Sc7Tl3 (Immm, orthorhombic) by derived from the RPA on formation and cohesion (on r2SCAN's orbitals) -> RPA formation energy of the compound per Tl atom -0.72 eV